tetragonal MgV$_{2}$O$_{4}$ (space group I4$_{1}$/amd, No. 141), substitutional Bi on the vanadium site, 1 out of 8 | vdW-DF-cx (remark: doubtful: it includes the strain energy of another functional's geometry) | energy of substitution 5.2 eV
monoclinic Li$_{3}$Tl$_{2}$Br$_{5}$ (space group C2/m, No. 12) | GAM | harmonic average of the effective mass of holes over crystal directions 0.704 m0
orthorhombic GdPd$_{2}$Si (space group Pnma, No. 62) | HSE06 (remark: doubtful: it includes the strain energy of another functional's geometry) | formation energy per atom -1.1 eV per atom
TiVFeCo (space group F-43m) | r²SCAN (remark: doubtful) | electronic DOS in a window of about ±0.4 eV centered on the Fermi energy 0.784 states/eV per atom | spin polarization near E$_{F}$ 52.68 % | largest single-site spin moment (m$_{max}$) 1.628 μ_B